Calculated properties

Task: estimate the PBEsol ΔSCF on r²SCAN+rVV10 geometries result for a surface Pd atom (bonded to 9 Pd, and to C and Al of the adsorbate; 0.2 Å above the adsorbate-free surface's top heavy atom) beside the adsorbed product of the step AlMe3 → AlMe2* + Me* on bare Pd(111) (coverage 0.95 per nm²) (remark: its lab check passed, but had no case like this; the product may have lower forms).
Answer: Pd 3d5/2 core-level binding energy (CLBE, Fermi-level reference, aligned to one measured peak) 335.87 eV and Pd 3d5/2 binding energy shift relative to the substrate peak 0.78 eV